compound; case; method; remark; result
a-SiCN:H with 39 at.% H (modeled as Si36N22C28H54); reaction Si-H + HF → Si-F + H2 of one molecule with one Si-H bond, at one 1.5 Å bond picked as typical, with the attacked Si bonded to 1 H, 1 N and 2 C, and the leaving H to 1 Si, at the transition state; r2SCAN+rVV10; the glass is a bond-switching model; "net charge on the attacked Si by Bader partitioning 2.82 e; Bader charge q(H) of the leaving atom -0.29 e; Bader effective charge of the F atom originating from the molecule -0.79 e; partial charge (Bader) on the transferred H 0.25 e"
OSG network (SiCOH) of composition Si27C18O45H54 with 1.5 silicon atoms per CH3 group; reaction Si-CH3 + H2 → Si-H + CH4 of one molecule with one Si-CH3 bond, molecule alongside one representative 1.83 Å linkage but not yet reacted, for attack on Si (linked to 3 O, 1 C) with C leaving (linked to 3 H, 1 Si, at 109°/110°/113° to the bond); r2SCAN+rVV10; the glass is a bond-switching model; "net charge on the attacked Si by Bader partitioning 3.15 e; Bader charge q(C) of the leaving atom -0.74 e; net Bader charge on the reacting molecule's attacking H -0.02 e; partial charge (Bader) on the transferred H 0.02 e"
amorphous Si40C44H60 (SiC:H, [H] = 42 at.%); reaction Si-Si + H2 → Si-H + H-Si of one molecule with one Si-Si bond, at one 2.4 Å bond picked as typical, with the attacked Si bonded to 3 C and 1 Si, and the leaving Si to 1 H, 1 C and 2 Si at angles of 106°, 107° and 115° to the bond, with the molecule beside it, before it reacts; r2SCAN+rVV10; the glass is a bond-switching model; "net charge on the attacked Si by Bader partitioning 2.21 e; Bader charge q(Si) of the leaving atom 1.09 e; net Bader charge on the reacting molecule's attacking H 0.00 e; partial charge (Bader) on the transferred H -0.01 e"